one Cl2 molecule on free-standing nanoporous graphene (one C6 ring removed, 6 pore-edge C atoms replaced by O), dissociated | rev-vdW-DF2 on r²SCAN+rVV10 geometries (remark: some fragments have no bond to the sheet; one such state, which may not be the lowest) | size of the largest atomic moment that opposes the main one (in its PAW sphere) 0.14 μB | size of the largest atomic moment (in its PAW sphere) 0.14 μB